GGA-PBEsol gives monoclinic Zr2RuGe (zirconium ruthenium germanide) (P2_1/m, #11) (at the lattice parameters of Zr2CoGe) a N(E) within ~0.2 eV of EF of 0.668 states/eV per atom.